DFT results

PBE0@PBE run on corundum-type Ga2O3, (0001) facet, 6.7 Å film finished: ionisation energy = 8.90 eV
LDA run on fluorite SrF2, (1 1 0) facet, 10.0 Å film finished: ionisation energy = 6.76 eV; vs observed: SrF2 (Fm-3m): ionisation energy 10.96 eV (printed as work function, counted from valence band top)